First-principles data

HSE06 run on Mg3WO6 (P21/c) finished: calculated E_gap = 4.74 eV
r²SCAN run on Mn2Ir3Pt2 (I4/mmm) finished: calculated E_gap = 0.00 eV
DD-r2SCANH with spin-orbit coupling run on ZnSiN2 (No. 26) finished: calculated E_gap = 4.92 eV
HSE06 run on CsSi9P3 (No. 59) finished: calculated E_gap = 0.91 eV
HSE06 run on K15MgIn15SnO32 (No. 8) finished: calculated E_gap = 3.07 eV
HSE06 run on KBa4O4 (No. 87) finished: calculated E_gap = 0.12 eV
r2SCAN+rVV10 run on Se16O31 (No. 5) finished: calculated E_gap = 2.18 eV
HSE06 run on Na9Li3BiNb3O16 (R3m) finished: calculated E_gap = 3.87 eV
r²SCAN run on LaPdAsO (No. 166) finished: calculated E_gap = 0.00 eV
HSE06 run on monoclinic Ca3SiO5 (No. 8) finished: calculated E_gap = 5.40 eV
DD-r2SCANH with spin-orbit coupling run on Lu2Sn2O7 (Fd-3m) finished: calculated E_gap = 5.57 eV
HSE06 run on Cd2In2Se5 (No. 6) finished: calculated E_gap = 1.24 eV
r²SCAN run on SrRhAl4 (No. 125) finished: calculated E_gap = 0.00 eV
HSE06 run on La7YBi7IO32 (No. 1) finished: calculated E_gap = 1.45 eV
HSE06 run on TlAt (No. 225) finished: calculated E_gap = 2.29 eV
r²SCAN run on Hf3TaPd5 (No. 129) finished: calculated E_gap = 0.00 eV
HSE06 run on BeO (No. 225) finished: calculated E_gap = 10.30 eV; vs measured: BeO (P63mc): band gap 10.6 eV
HSE06 run on Cs2HfTa3O9F3 (No. 215) finished: calculated E_gap = 5.51 eV
HSE06 run on Bi2Ti2O7 (P41212) finished: calculated E_gap = 3.78 eV; vs measured: Bi2Ti2O7 (Fd-3m): band gap 3.0 eV
HSE06 run on CdBe3Se4 (No. 121) finished: calculated E_gap = 3.53 eV
HSE06 run on RaWS4 (No. 125) finished: calculated E_gap = 1.98 eV
r²SCAN run on Zr6In2C5 (No. 166) finished: calculated E_gap = 0.00 eV
HSE06 run on Ra2InNbO6 (Fm-3m) finished: calculated E_gap = 5.07 eV
GGA-PBEsol run on CuNb4S8 (No. 216) finished: calculated E_gap = 0.00 eV